Simulation summary

Calculations on TaLuN₂O [Pmc2₁] (on the lattice of LaTaN2O) with MACE-MPA-0 (machine-learned potential) yield a frequency of the lowest Γ-point optical mode (negative values denote imaginary frequencies) of 74.78 cm^-1.
With PBEsol, we obtain for RhKF₆ [R-3] (at 5 GPa) a frequency of the lowest Γ-point optical mode (negative values denote imaginary frequencies) of 117.9 cm^-1.
Calculations on TiZnN₂ [I-42d] (+3.38% shear strain between [001] and [100]) with r2SCAN yield a frequency of the lowest Γ-point optical mode (negative values denote imaginary frequencies) of 157.3 cm^-1, a mean electronic dielectric constant ε∞ of 7.416 and a n∞ (orientational average) of 2.723.
With HSE06+D3, we obtain for trigonal Se (+1.5% uniaxial strain along [1-100], other dimensions held) a frequency of the lowest Γ-point optical mode (negative values denote imaginary frequencies) of 84.10 cm^-1.
With PBEsol, we obtain for MnV₂Ta [Immm] a frequency of the lowest Γ-point optical mode (negative values denote imaginary frequencies) of 174.1 cm^-1.
With PET-OMat-S (machine-learned potential), we obtain for Zn₄ScBa [Pmmm] a frequency of the lowest Γ-point optical mode (negative values denote imaginary frequencies) of 69.55 cm^-1.
Calculations on ordered Cd₀.₇₅Hg₀.₂₅Te [R3m] with PBEsol yield a frequency of the lowest Γ-point optical mode (negative values denote imaginary frequencies) of 19.97 cm^-1 and a κL perpendicular to c at 300 K of 2.487 W m⁻¹ K⁻¹.
With PET-OMat-S (machine-learned potential), we obtain for Cu3SbS4 [P-43m] (+2.4% uniaxial strain along [111]) a frequency of the lowest Γ-point optical mode (negative values denote imaginary frequencies) of 69.70 cm^-1.
Calculations on V₂LuLaO₈ [I-4m2] (+1% biaxial strain in the (001) plane) with PBEsol yield a frequency of the lowest Γ-point optical mode (negative values denote imaginary frequencies) of 88.95 cm^-1, a mean electronic dielectric constant ε∞ of 4.334, a n∞ (orientational average) of 2.082 and a ne − no of 0.217.
With PBEsol, we obtain for BiSc₄Sb₃Te₄ [I4mm] (on the lattice of Sc4BiSb3Se4) a frequency of the lowest Γ-point optical mode (negative values denote imaginary frequencies) of 52.98 cm^-1.
Calculations on Al₂C [P6₃/mmc] with rev-vdW-DF2 yield a frequency of the lowest Γ-point optical mode (negative values denote imaginary frequencies) of 108.5 cm^-1.
Calculations on ordered Sn₀.₁Ge₀.₁Si₀.₈ [R3m] with PBEsol yield a frequency of the lowest Γ-point optical mode (negative values denote imaginary frequencies) of 50.12 cm^-1, a direction-averaged lattice contribution to the thermal conductivity at 300 K of 34.77 W m⁻¹ K⁻¹, a κL perpendicular to c at 300 K of 44.47 W m⁻¹ K⁻¹, a c-axis κ_lat at 300 K of 15.36 W m⁻¹ K⁻¹ and a Tr(κL)/3 at 300 K with zero isotopic mass variance of 38.27 W m⁻¹ K⁻¹.